First-principles data

Y4PtBi in P21/m
functional: r2SCAN
nearest neighbours (Y–Pt): 2.75 Å
nearest neighbours (Y–Bi): 3.16 Å

HfPdPtAu in I-4m2
functional: r2SCAN
field gradient Vzz (Au): -19.4 ×10²¹ V/m²
field gradient's asymmetry (Au): 0.00
quadrupole coupling size (Au): 256 MHz
highest NQR line (Au): 128 MHz

MoPdPt6 in P4/mmm
functional: r2SCAN
field gradient Vzz (Pd): -0.71 ×10²¹ V/m²

PbxSn1−xSe (x = 0.933) in Fm-3m, random solid solution
functional: HSE06
calculated band gap: 0.61 eV

La6PtCl11 in C2/m
functional: r2SCAN+rVV10
cohesive energy with spin-orbit coupling: 4.99 eV/atom

Pd6AuAs in C2/m, Mössbauer signal from 197Au nuclei
functional: r2SCAN
quadrupole splitting (Au): -0.65 mm/s
field gradient Vzz (Au): -6.13 ×10²¹ V/m²
field gradient's asymmetry (Au): 0.04

IrBr3Cl in Cc
functional: r2SCAN+rVV10
sizes of spin moments (with spin-orbit coupling, Ir): 0.20 μB

ordered Ba0.5Sr0.5PdGa in P-3m1
functional: r2SCAN
daylight through a 10 nm film: 45 %

Sc4AuGaO in Cmcm, Mössbauer signal from 197Au nuclei
functional: r2SCAN
quadrupole splitting (Au): 5.21 mm/s
field gradient Vzz (Au): 49.1 ×10²¹ V/m²
field gradient's asymmetry (Au): 0.06

AuNb4P2S20 in C2/c, Mössbauer signal from 197Au nuclei
functional: r2SCAN+rVV10
quadrupole splitting (Au): -5.59 mm/s
field gradient Vzz (Au): -51.6 ×10²¹ V/m²
field gradient's asymmetry (Au): 0.36

Ag3HfF7 in Cm, hydrogen at an interstitial site (H(i)), defect formation energy minimized over growth conditions
functional: r2SCAN with HSE06 band edges
remark: further charges may be stable
formation energy with Fermi level in mid gap: 0.75 eV

PNF2 in Cmc21, native fluorine interstitial (F(i)), defect formation energy minimized over growth conditions
functional: r2SCAN+rVV10 with HSE06 band edges
formation energy with Fermi level at valence band top (charge +1): 2.00 eV

Fe2CuGe2 in Pmma
functional: r2SCAN + spin-orbit coupling
magnetic anisotropy constant: 0.21 MJ/m³
magnetic anisotropy energy: 0.045 meV per magnetic atom

GaSi3C3N in Pm
functional: r2SCAN
remark: signs depend on the cell's orientation
Pockels coefficient (r23): -0.09 pm/V
Pockels coefficient (r42): -0.05 pm/V
Pockels coefficient (r51): 0.04 pm/V
Pockels coefficient (r13): -0.03 pm/V

K2UBr2Cl4 in C2/m
functional: r2SCAN+U shifted to the HSE06 gap
onset of direct absorption at 10 per μm: 5.59 eV

MnGe2Te2F2 in P-4m2
functional: r2SCAN + spin-orbit coupling
orbital moments (spins along c, Mn): 0.021 μB
orbital moments (spins along a, Mn): 0.035 μB

CdV2O(PO4)2 in Pnma
functional: r2SCAN+U shifted to the HSE06 gap
onset of direct absorption at 10 per μm: 3.37 eV

Cu10Te4S13 in Cm, native copper interstitial (Cu(i))
functional: HSE06
remark: further charges may be stable
transition level above valence band (+1/-1): 1.11 eV
transition level below conduction band (+1/-1): 0.14 eV

NaCu2HgF8 in I422
functional: HSE06
calculated band gap: 0.24 eV

Tl3CuNb2Se12 in P21/c, r2SCAN+rVV10 optimized structure
functional: G₀W₀@r2SCAN
calculated least direct gap: 1.73 eV

Ca2Mn(BO3)2 in P-1
functional: r2SCAN + spin-orbit coupling
orbital moments (spins along [−0.15 0.46 1], Mn): 0.002 μB
orbital moments (spins along [0.91 1 0.26], Mn): 0.002 μB

Ba2(C3O3N3)(OCN) in P-1, at a temperature of 300 K
functional: r2SCAN
frequency below which heat is carried in 100 nm grains (90%): 138 cm-1

La2MnAgAs2O2 in P-4m2
functional: r2SCAN + spin-orbit coupling
orbital moments (spins along c, Mn): 0.013 μB
orbital moments (spins along c, As): 0.007 μB
orbital moments (spins along a, Mn): 0.017 μB
orbital moments (spins along a, As): 0.013 μB

TaIr2Pd in P4/mmm
functional: r2SCAN
field gradient Vzz (Ir): 9.46 ×10²¹ V/m²
field gradient's asymmetry (Ir): 0.05